Simulation summary

compound & space group & case & theory & result \\
\hline
Ge$_5$C$_3$ & No. 156 & - & DFT-LDA & theoretical band gap 0.0 eV \\
AlGaYN$_3$ & No. 44 & - & DFT (PBE) & density 5.630 g/cm³; mean distance to the nearest neighbour 2.101 Å; lattice constant a 3.104 Å; lattice constant b 4.635 Å; lattice constant c 9.336 Å; mean distance from the Ga site to its 6 nearest neighbours 2.231 Å \\
GaAlN2 & R-3m & on the lattice of ScAlN2 & PET-MAD-S 1.6+D3(BJ) (machine-learned potential) & lowest optical phonon at the zone centre (negative if imaginary) 138.3 cm⁻¹ \\
AlNiLa$_2$O$_6$ & No. 123 & - & DFT (PBEsol) & volume 11 Å³/atom \\
tetrabromostannane & No. 215 & - & HSE06@PBE & theoretical smallest direct gap 3.070 eV \\
ZrPdSe4 & P2/m & - & WC & density of states within about 0.2 eV of the Fermi level 0.310 states/eV per atom \\
γ-Zn$_3$P$_2$O$_8$ & - & - & HSE06 hybrid DFT & theoretical band gap 5.6 eV \\
Ag$_2$AuPd & No. 25 & - & DFT (PBEsol) & lattice constant a 2.833 Å; lattice constant b 4.681 Å; lattice constant c 4.860 Å; density 13.38 g/cm³; mean distance to the nearest neighbour 2.799 Å; shortest distance from Au to its first shell of neighbours 2.809 Å \\